LDA predicts that monoclinic Sn5SiN8 (No. 6) (remark: doubtful: it includes the strain energy of another functional's geometry) has an energy of mixing from Si3N4 and Sn3N4 in the P63/m structure of 68.68 meV/atom.